DFT results

1. IrZn8, (100) film, about 8 Å thick ({110} on the underlying cubic axes): HISS+SOC density of states within about 0.2 eV of the Fermi energy 0.261 states/eV per atom
2. tetragonal Ni$_5$Pt$_2$ (I4/mmm, No. 139): DFT (r2SCAN) density of states within about 0.2 eV of the Fermi energy 1.120 states/eV per atom, electron spin polarization in an energy window around E$_F$ -70.08 %, largest atomic spin magnetic moment 0.800 μ_B
3. monoclinic Mo$_8$Nb$_2$Hf(001) surface (C2/m, No. 12), d$_{slab}$ = 20.6 Å: hybrid DFT (HSE06) density of states within about 0.2 eV of the Fermi energy 0.534 states/eV per atom
4. orthorhombic cobalt monogermanide(100) surface (Pnma, No. 62), d$_{slab}$ = 8.0 Å: DFT (r2SCAN) (remark: doubtful: the cells may be in different spin or electronic states, so their differences needn't come from the stated change) density of states within about 0.2 eV of the Fermi energy 0.496 states/eV per atom